| crystal | symmetry | theory | remark | net magnetic moment [μB per atom] |
|---|---|---|---|---|
| tetragonal Al₁₉Ti₃Zr₂Sc₄ | P4/mmm, no. 123 | r²SCAN | the magnetic order is undecided | 0.04 |